Computed values

* calcium lanthanum rhodium antimonide (CaLa2Rh4Sb3) (#115): r2SCAN EFG tensor eigenvalue Vzz for Ca 3.48 ×10²¹ V/m², quadrupole asymmetry parameter for calcium 0.00, modulus of the calcium nuclear quadrupole coupling e²Qq/h 3.43 MHz, highest zero-field quadrupole resonance frequency of the Ca nuclei 0.736 MHz, EFG tensor eigenvalue Vzz for La 6.01 ×10²¹ V/m², quadrupole asymmetry parameter for lanthanum 0.60
* Nd2MgTiO6 (P21/c): r2SCAN modulus of the titanium nuclear quadrupole coupling e²Qq/h 5.56 MHz, highest zero-field quadrupole resonance frequency of the Ti nuclei 1.11 MHz
* HfI2Cl2 (P2/c): r2SCAN+rVV10 shifted to the HSE06 gap refractive index n for 589 nm light polarised at 34° to the c axis 2.02, refractive index at 589 nm for light polarized along b 2.28, index of refraction at 43° to the a-axis for a wavelength of 589 nm 2.37
* AgN2O6 (#14): r2SCAN+rVV10 K/μ 2.70, longitudinal wave velocity 3.53 km/s, transverse sound velocity 1.76 km/s, Debye velocity 1.97 km/s, TD 256 K, theoretical minimum κL 0.74 W m-1 K-1
* Rb2GaBS4 (Fddd): r2SCAN+rVV10 effective mass of holes in the a direction 1.4 m₀, effective mass of holes in the b direction 1.8 m₀, hole effective mass along c 22 m₀
* potassium barium bromide (K6BaBr8) (#225): r2SCAN+rVV10 shifted to the HSE06 gap direct absorption onset at α = 10 μm⁻¹ 6.46 eV, α_direct at λ = 589 nm 0.00 per μm, photovoltaic efficiency limit of a 0.5 μm film from direct optical transitions 0.0 %
* strontium platinum phosphide (SrPtP2) (#10): HSE06 theoretical bandgap energy 0.00 eV
* Li-Au-In compound Li2AuIn (#216): r2SCAN (remark: metallic, and in good metals electrons carry most of the heat) electronic contribution to the thermal conductivity at 300 K (Wiedemann–Franz law) 80 W m-1 K-1, K/μ 2.75, longitudinal wave velocity 3.40 km/s, transverse sound velocity 1.68 km/s, Debye velocity 1.89 km/s, TD 218 K, theoretical minimum κL 0.57 W m-1 K-1
* KNa2IrCl6 (R3): HSE06 theoretical bandgap energy 3.81 eV
* yttrium scandium iridium oxide (YSc2IrO8) (#65): HSE06 theoretical bandgap energy 0.78 eV
* Ti-Cu-Al compound TiCu4Al (#65): r2SCAN (remark: metallic, and in good metals electrons carry most of the heat) electronic contribution to the thermal conductivity at 300 K (Wiedemann–Franz law) 41 W m-1 K-1, K/μ 2.53, longitudinal wave velocity 5.73 km/s, transverse sound velocity 2.92 km/s, Debye velocity 3.27 km/s, TD 417 K, theoretical minimum κL 1.2 W m-1 K-1
* rubidium magnesium scandium oxide (RbMgScO3) (#63): r2SCAN+SOC SOC-induced valence-band spin splitting 0.00 meV, linear-in-k valence-band spin-splitting parameter 0.00 eV Å, CB spin splitting 0.00 meV, spin-splitting strength α in the conduction band 0.00 eV Å